Computed values

According to r²SCAN molecular dynamics, a lattice In atom given an initial recoil energy in cubic InP in F-43m (bonded to 4 P, 144-atom cell at 0 K, kicked about 3° off [111], 3° from pointing at a bonded neighbour, on a line that passes 0.1 Å from the P atom 2.5 Å ahead, one trajectory after a recoil of 11.9 eV) has a time to peak potential energy of 208.8 fs, a PKA displacement magnitude Δr at maximum E_pot of 2.99 Å, a minimum In–In distance reached in the cell of 2.68 Å, a minimum In–P distance reached in the cell of 1.96 Å and a minimum P–P distance reached in the cell of 1.98 Å.